Computed values

* TiSrCl6 in P1, gap: HSE06: the Bethe-Salpeter equation (on r2SCAN's bands, from HSE06's gap) photon energy of the first bright exciton (counted from HSE06's gap) 2.21 eV
* CeOsPN in P4/nmm, U: 5, valence: 4: r2SCAN+U, with Ce⁴⁺ and U = 5 eV band gap with the 4f electrons by r2SCAN+U 0.00 eV
* EuCl9 in R-3: r2SCAN+rVV10 energy of formation -0.95 eV per atom
* CoSCl in Pmmn: r2SCAN+rVV10 density 3.97 g/cm³, energy above competing phases 83 meV/atom, cohesive energy 3.83 eV/atom
* SnMgCs2Br6 in Fm-3m: r²SCAN density 4.18 g/cm³, energy above competing phases 25 meV/atom, cohesive energy 3.03 eV/atom
* HgNi in Pm-3m: anisotropic Eliashberg theory in PBEsol superconducting temperature by anisotropic Eliashberg theory 0.0 K
* Pd5YP in P4/mmm: phonons alone in PBEsol, at 300 K mean free path of electrons at 300 K 14.4 nm
* Be2SbI in I-42d: r2SCAN+rVV10 net moment 0.00 μB per atom
* Ga4Ni3Na8 in P4/nmm: r2SCAN+rVV10 calculated band gap 0.00 eV
* SnLa in Cmcm: r²SCAN density 6.62 g/cm³, energy above competing phases -21 meV/atom, cohesive energy 4.52 eV/atom, states at Fermi level 0.72 per eV per atom
* KSbBr4 in C2/c: r2SCAN+rVV10 density 3.87 g/cm³, energy above competing phases 22 meV/atom, cohesive energy 2.72 eV/atom
* Heusler AlHfRh2: r2SCAN, for the best-conducting or the mean polarisation (remark: above a zero of ε1 at 0.90 eV that is too damped to count) energy of the lowest plasmon for the best-conducting or the mean polarisation 16.14 eV
* ReO2F2 in P4/mmm: r2SCAN+rVV10 least plasma energy over polarisations 0.12 eV, share of sunlight that a flat surface absorbs 55 %, plasmonic quality −ε1/ε2 at 633 nm 0.00, reflectance at 633 nm 53 %, transmittance of daylight through a film 10 nm thick 98 %, contrast of the reflectance between polarisations at 633 nm 67 points
* Tl2Pd3Te2 in R-3m: GGA-PBEsol rise of pressure for each kelvin at fixed volume and 300 K by PBEsol 3.53 MPa/K
* AgSr2PI2 in P-3m1: r2SCAN+rVV10 calculated least direct gap 1.01 eV
* MnMgB4 in Cmmm: r²SCAN net moment 0.00 μB per atom
* ZnPt2Li in P4/mmm: r²SCAN volume 13.4 Å³ per atom
* Na5HP2O8 in Pmn21: r2SCAN, of the electrons alone, at long wavelengths refractive index 1.463, birefringence 0.023
* SrAu in Fm-3m: r²SCAN energy of formation -0.71 eV per atom
* Mg2P2Se6 in R-3: derived from a calculation of effective masses (r2SCAN on HSE06+D3's structure, without spin-orbit coupling) mean electron mass within the layers in r2SCAN 0.43 mₑ
* KBiI4O12 in P21212: r2SCAN, of the electrons alone, at long wavelengths birefringence 0.038, refractive index 2.102
* chalcopyrite AlAgS2 in I-42d: HSE net moment 0.00 μB per atom
* HgSc3C in Pm-3m: r²SCAN share of sunlight that a flat surface absorbs 55 %, plasmonic quality −ε1/ε2 at 633 nm 0.00, reflectance at 633 nm 41 %
* CoLi2O2F in P-3m1: r2SCAN+U volume 7.9 Å³ per atom